Simulation summary

## La3Ge (P4_2/n, tetragonal), (001) surface
DFT (PBEsol) results
work function φ: 2.95 eV

## A15 Ta3Sn, (111) surface
DFT (r2SCAN) results
work function φ: 4.10 eV

## ZrZn2Sn (P4/mmm, tetragonal), (110) surface
DFT (r2SCAN) results
work function φ: 3.98 eV

## LaCo4B (P6/mmm, hexagonal), (11-20) surface
DFT (r2SCAN) results
work function φ: 3.67 eV

## Ti3NbAl2 (P-3m1), (0001) surface
DFT (PBEsol) results
work function φ: 3.55 eV

## Fe6Ga (R-3m, rhombohedral), (01-15) surface
DFT (r2SCAN) results
work function φ: 3.84 eV

## niccolite (NiAs), (10-12) surface, non-spin-polarized
DFT (r2SCAN) results
work function φ: 5.05 eV

## VFeSb (F-43m, cubic), (110) surface
DFT (r2SCAN) results
work function φ: 4.51 eV